First-principles data

1. O interstitial in amorphous In-Ga-Zn-O (In:Ga:Zn = 2:1:3), at a site where it rests at charge 0 as a peroxide ion, with O bonded to Zn at 2.01 Å, Ga at 2.13 Å, Zn at 2.39 Å, and O bonded to Zn at 1.98 Å, Zn at 2.09 Å, In at 2.50 Å, Fermi level at the conduction band minimum, against ½O2: r2SCAN (remark: a learned potential made the glass; not checked against measurements, and a related check on crystals missed; a single hole may be bound too weakly; one site in one model) ΔE<sub>f</sub> (charge -1) 0.31 eV
2. SiHCl2 adsorbed on Si-terminated NiSi2(111) precovered with 15.6 Ni per nm², 1.15 nm² cell: r²SCAN+rVV10//rev-vdW-DF2 (remark: the same calculation in rev-vdW-DF2 missed its lab check on clean surfaces) energy of formation from HCl(g), SiH<sub>4</sub>(g) and H<sub>2</sub>(g) -3.87 eV, change in E<sub>ads</sub> with respect to the pristine surface (positive = less strongly bound) -1.30 eV
3. Ga_Al defect near the interface between amorphous Al<sub>2</sub>O<sub>3</sub> and the amorphous InGaZn<sub>4</sub>O<sub>7</sub> beneath it, 1.8 Å into the amorphous Al2O3 from interface 2, at a site bonded to 5 O, Fermi level at the VBM of amorphous InGaZn4O7, against α-Ga and fcc Al: HISS (remark: one site in one model; a hybrid's energy for a metal is a doubtful reference; not checked against measurements) ΔE<sub>f</sub>, charge state 0 3.11 eV
4. Sn_Ga defect near the interface between amorphous Al<sub>2</sub>O<sub>3</sub> and the amorphous InGa<sub>3</sub>Zn<sub>2</sub>O<sub>8</sub> beneath it, 4.3 Å into the amorphous InGa3Zn2O8 from interface 1, at a site bonded to 4 O, Fermi level at the VBM of amorphous InGa3Zn2O8, against grey Sn and α-Ga: r2SCAN (remark: one site in one model; includes a wider rearrangement of the stack; not converged with the cell's size; not checked against measurements) ΔE<sub>f</sub>, charge state +1 -1.64 eV
5. CH2CC adsorbed on Al-terminated NiAl(100): r²SCAN+rVV10//rev-vdW-DF2 (remark: the same calculation in rev-vdW-DF2 missed its lab check) formation energy relative to CH<sub>4</sub>(g) and H<sub>2</sub>(g) 3.48 eV
6. Hf(N(CH<sub>3</sub>)<sub>2</sub>)4(NH<sub>2</sub>) on Hf/N-terminated HfN(100): r²SCAN+rVV10//rev-vdW-DF2 (remark: the same calculation in rev-vdW-DF2 missed its lab check) formation energy relative to Hf(s), CH<sub>4</sub>(g), NH<sub>3</sub>(g) and H<sub>2</sub>(g) 0.72 eV
7. additional H adatom on Co/Si-terminated CoSi(100) already covered with 17.9 H per nm², in-plane cell area 1.17 nm²: RPBE//rev-vdW-DF2 (remark: the same calculation in rev-vdW-DF2 missed its lab check on clean surfaces) formation energy relative to H<sub>2</sub>(g) 0.13 eV, change in E<sub>ads</sub> with respect to the pristine surface (positive = less strongly bound) 0.24 eV
8. As-vacancy defect near the interface of pseudomorphically strained In<sub>0.5</sub>Al<sub>0.5</sub>As on In<sub>0.5</sub>Ga<sub>0.5</sub>As(001), 5.1 Å into the In0.5Al0.5As from interface 1, at a site bonded to 2 Al + 2 In, Fermi level at the VBM of In0.5Ga0.5As, against grey As: r2SCAN (remark: one site in one model; not checked against measurements) ΔE<sub>f</sub>, charge state +1 2.79 eV, ΔE<sub>f</sub>, charge state 0 3.38 eV, ΔE<sub>f</sub>, charge state -1 3.85 eV
9. atomic N on MeCp-precovered (1.9 nm⁻²) Ir(111), in-plane cell area 1.61 nm²: rev-vdW-DF2 (remark: this method missed its lab check on clean surfaces) formation energy relative to NH<sub>3</sub>(g) and H<sub>2</sub>(g) 0.57 eV
10. SiHI<sub>2</sub> adsorbed on Ru/Si-terminated CsCl-type RuSi(110) precovered with 10.3 Si per nm², in-plane cell area 0.97 nm²: r²SCAN+rVV10//rev-vdW-DF2 (remark: the same calculation in rev-vdW-DF2 missed its lab check on clean surfaces) energy of formation from HI(g), SiH<sub>4</sub>(g) and H<sub>2</sub>(g) -2.65 eV, change in E<sub>ads</sub> with respect to the pristine surface (positive = less strongly bound) 0.99 eV
11. In-vacancy defect near the interface of pseudomorphically strained In<sub>0.5</sub>Ga<sub>0.5</sub>As on InP(001), 5.1 Å into the In0.5Ga0.5As from interface 1, at a site bonded to 4 As, Fermi level at the VBM of In0.5Ga0.5As, against tetragonal In: HSE06 (remark: one site in one model; the defect moves or rebonds away from this site; a hybrid's energy for a metal is a doubtful reference; not checked against measurements) ΔE<sub>f</sub>, charge state +3 2.79 eV, ΔE<sub>f</sub>, charge state +2 3.07 eV, ΔE<sub>f</sub>, charge state 0 3.64 eV
12. SiH<sub>3</sub>SiH<sub>2</sub> on Si-terminated TaSi<sub>2</sub>(10-12) with 7.9 Br atoms per nm² preadsorbed, in-plane cell area 1.53 nm²: rev-vdW-DF2 (remark: this method missed its lab check on clean surfaces; the surface itself rearranges; an adsorbed state may be short-lived; the layer has a lower arrangement that the search missed; may include a further rebuilding of the surface) formation energy relative to SiH<sub>4</sub>(g) and H<sub>2</sub>(g) 0.59 eV